First-principles data

tetragonal ZrTiZnGa (I-4m2) | DFT-PBEsol | D(E) averaged from about 0.4 eV below to about 0.4 eV above EF: 0.763 states/eV per atom